r2SCAN+D4 run on TiTaSe4 (P2/m, No. 10) finished: theoretical density = 6.71 g/cc, decomposition energy (negative if stable) = 3 meV atom⁻¹, density of states at the Fermi level = 0.38 per eV per atom
r²SCAN run on paraelectric SbSI (Pnma) finished: effective hole mass m_h* along the direction of largest mass = 1.35 m0, splitting between the top two valence bands at the VBM = 0.00 eV, minimum CB to CB+1 separation ΔE_min around the CBM = 0.00 eV, smallest separation ΔE_min to the next band for near-edge hole states = 0.00 eV, r2SCAN-calculated heaviest directional mass among electrons and holes = 1.83 m0
r²SCAN run on CsAgHg3O4 (P-42m, No. 111) finished: theoretical density = 7.55 g/cc, decomposition energy (negative if stable) = 22 meV atom⁻¹, crystal binding energy relative to isolated atoms = 2.36 eV/atom
r²SCAN run on AgBiS2 (R-3m, No. 166) finished: ΔE_f = -0.3 eV/atom [experiment: AgBiS2 (phase not stated): formation enthalpy = -118.6 kJ/mol (298 K, EMF)]